compound, case, method, remark, "solute segregation energy, referenced to a substitutional site in bulk Al (negative values favour segregation) [eV]"
Cu at the Σ5 (001) twist GB in fcc Al, "solute at the Al site with the most free volume, 1 atom per 0.80 nm²", DFT (r2SCAN), this method missed its lab check, 0.36